Computed values

Q: What does DFT-r2SCAN give for Re2C [P6_3/mmc]?
A: The mean density of states in a window of roughly ±0.4 eV centred on E_F is 0.250 states/eV per atom.

Q: What does optB88-vdW give for SnPtSe4 [P-3m1]?
A: The mean density of states in a window of roughly ±0.4 eV centred on E_F is 0.222 states/eV per atom.

Q: What does DFT-PBEsol give for pyrite-type NiS2 [Pa-3]?
A: The mean density of states in a window of roughly ±0.4 eV centred on E_F is 0.718 states/eV per atom.

Task: estimate the rev-vdW-DF2 result for SnGe [P3m1].
Answer: mean density of states in a window of roughly ±0.4 eV centred on E_F 0.151 states/eV per atom